Within r²SCAN, GaAlS2Se in Cm, No. 8 (+0.5% biaxial strain in the (100) plane) (remark: without LO-TO splitting) is found to have a highest phonon wavenumber at q = 0 (without LO–TO splitting) of 497 cm⁻¹.
Pb6STe5 in P-3m1 was studied in PBEsol (remark: without LO-TO splitting), where its highest phonon wavenumber at q = 0 (without LO–TO splitting) equals 182 cm⁻¹.
Within PET-OMat-S+D3(BJ) (machine-learned potential), La5AuS8 in I-4 (remark: without LO-TO splitting) is found to have a highest phonon wavenumber at q = 0 (without LO–TO splitting) of 290 cm⁻¹.
Within MACE-MPA-0+D3(BJ) (machine-learned potential), Hf2PtS6 in P-3m1 (+2% uniaxial strain along [11-20]) is found to have a minimum optical phonon frequency ω_min at the Γ point (imaginary modes negative) of 17.81 cm⁻¹.
Within rev-vdW-DF2, LaTiAs2 in R-3m, No. 166 is found to have a heat of formation of -1.2 eV/atom.
Within LDA, Ge2As2Te5 in P-3m1, No. 164 (-2.4% biaxial strain in the (10-10) plane) is found to have a ΔE vs. the undeformed cell of 9.321 meV/atom and a mean in-plane stress σ_∥ (positive = tensile) of -2.415 GPa.
ScPdAg in Cmcm, No. 63 (+1.5% shear strain between [010] and [100]) was studied in r2SCAN+SOC, where its near-Fermi-level density of states (DOS, window half-width ≈ 0.2 eV) equals 0.462 states/eV per atom.
rhombohedral perovskite lanthanum gallium oxide (+3.6% uniaxial strain along [1-100], other dimensions held) was studied in r²SCAN, where its ΔE vs. the undeformed cell equals 14.34 meV/atom and its applied uniaxial stress (σ > 0 for tension) equals 10.34 GPa.
Ca2Pt2CoNiP4 in C222, No. 21 was studied in HSE06, where its near-Fermi-level density of states (DOS, window half-width ≈ 0.2 eV) equals 0.247 states/eV per atom, its electron spin polarization in an energy window around E_F equals 3.37 % and its largest atomic spin magnetic moment equals 1.843 Bohr magnetons.
Ti2PtS4Se2 in P3m1 was studied in r2SCAN+D3(BJ), where its near-Fermi-level density of states (DOS, window half-width ≈ 0.2 eV) equals 0.136 states/eV per atom.
BaAsF in Cmcm, No. 63 (-2% biaxial strain in the (001) plane) was studied in PBEsol, where its minimum optical phonon frequency ω_min at the Γ point (imaginary modes negative) equals 84.36 cm⁻¹.
Cs2TiF4Cl2 in C2/m (at 3 GPa) was studied in LDA, where its minimum optical phonon frequency ω_min at the Γ point (imaginary modes negative) equals 52.60 cm⁻¹.
ZrTiCo2Cu2In2 in P-4m2 (-0.8% biaxial strain in the (110) plane) was studied in r2SCAN+SOC, where its calculated E_gap equals 0.0 eV.
MgLa2SiO6 in I4/m, No. 87 was studied in PBEsol, where its electron band mass equals 0.59 m_e.
Within LAK, W8AlB3 in P422, No. 89 is found to have a near-Fermi-level density of states (DOS, window half-width ≈ 0.4 eV) of 0.497 states/eV per atom.
Within LDA, SnPtS2Te2 in P2/m, No. 10 (-3.6% uniaxial strain along [100]) (remark: doubtful: it relaxed to a cell whose proportions differ from the given one's by over 8%) is found to have a near-Fermi-level density of states (DOS, window half-width ≈ 0.2 eV) of 0.352 states/eV per atom, a ΔE vs. the undeformed cell of 1.999 meV/atom and an applied uniaxial stress (σ > 0 for tension) of -0.640 GPa.
Within r²SCAN, Sc2CoNi5B4 in Cmmm is found to have a near-Fermi-level density of states (DOS, window half-width ≈ 0.4 eV) of 0.466 states/eV per atom and a highest Gamma-point phonon wavenumber of the calculated cell of 695.3 cm⁻¹.
Within PET-MAD-S 1.6 (machine-learned potential), Sc4As3S in Cmmm, No. 65 (+2% biaxial strain in the (001) plane) (remark: without LO-TO splitting) is found to have a highest phonon wavenumber at q = 0 (without LO–TO splitting) of 251 cm⁻¹.
Within HSE06, Be2Hg4TeSe5 in Cm, No. 8 is found to have a shortest center-to-vertex distance in the Te coordination polyhedron of 2.444 Å and a longest center-to-vertex distance in the Te coordination polyhedron of 2.773 Å.
ZnHgSeTe in P3m1 (+1.5% biaxial strain in the (001) plane) was studied in HSE06, where its calculated E_gap equals 0.2 eV.
ordered PbGe0.25Sn0.75 in Amm2, No. 38 was studied in PET-MAD-S 1.6 (machine-learned potential) (remark: without LO-TO splitting), where its highest phonon wavenumber at q = 0 (without LO–TO splitting) equals 200 cm⁻¹.
Within GW (G0W0 from HSE06), Ba2InO3Br in P4/nmm, No. 129 (-2% biaxial strain in the (001) plane) is found to have a calculated E_g^dir of 4.587 eV.
ilmenite-type zinc metagermanate in R-3, No. 148 (+1.5% biaxial strain in the (11-20) plane) was studied in RS-DDH, where its calculated E_g^dir equals 5.082 eV.
Hf4CN3 in Pmmm was studied in optB88-vdW, where its V/N equals 12 A^3/atom.